First-principles data

Q: What does r2SCAN + SOC give for orthorhombic C₃Na₃O₉Y (Ama2)?
A: The VB spin splitting is 0.00 meV and the spin-splitting energy ΔE (CB) is 0.00 meV.

Q: What does r2SCAN + SOC give for Os2AsP3 (Pm)?
A: The VB spin splitting is 190 meV and the spin-splitting energy ΔE (CB) is 33 meV.

Task: estimate the r2SCAN + SOC result for orthorhombic CaCsO₉P₃ (Pnma).
Answer: VB spin splitting 0.00 meV, valence-band spin-splitting coefficient α 0.00 eV Å, spin-splitting energy ΔE (CB) 0.00 meV and spin-splitting parameter α of the conduction band 0.00 eV Å

Q: What does r2SCAN + SOC give for monoclinic CsF₄RbTl₂ (P2/m)?
A: The VB spin splitting is 0.00 meV, the valence-band spin-splitting coefficient α is 0.00 eV Å, the spin-splitting energy ΔE (CB) is 0.00 meV and the spin-splitting parameter α of the conduction band is 0.00 eV Å.